With r2SCAN meta-GGA, we obtain for tetragonal Co2RhGa4 (#139) a lightness in the CIE L*a*b* color space of 77, an a* coordinate in CIELAB color space of 1, a colour coordinate b* of 3 and a C* value in CIELAB color space of 3.
Calculations on cubic MnCoRuAl (#216) with r2SCAN meta-GGA yield a lightness in the CIE L*a*b* color space of 78, an a* coordinate in CIELAB color space of 0.00, a colour coordinate b* of 0.00 and a C* value in CIELAB color space of 0.00.